## ordered Sr0.75Ba0.25S (Cmmm)
DFT (PBEsol) results
remark: doubtful
electron band mass: 0.40 m0

## Ca3 Hf2 O7 (I4/mmm)
r2SCAN meta-GGA results
remark: without LO-TO splitting
highest optical phonon frequency at Γ: 792 cm^-1